First-principles data

In$_{2}$SeS in Cm was studied in PBEsol+D3(BJ) (remark: doubtful: it includes the strain energy of another functional's geometry), where its energy relative to the Cm ordering with 39% unlike pairs equals 1.993 meV atom⁻¹. Within GFN1-xTB (tight binding), AlGa$_{2}$P$_{3}$ in Cm (Cm site ordering, fraction of unlike pairs = 44%) is found to have an energy relative to the Cm ordering with 39% unlike pairs of -3.735 meV atom⁻¹.